Computed values

RuTi3CN (Amm2) by PET-MAD-S 1.6 (machine-learned potential) → formation energy -0.83 eV/atom